First-principles data

Within r2SCAN+rVV10, against HSE06's band edges, Li_Mg in MgZnTe2 (space group P-4m2) is found to have a depth of the deepest CTL from the closest band edge of 0.33 eV and an acceptor ionization energy ΔE_A from the valence band edge of 0.33 eV.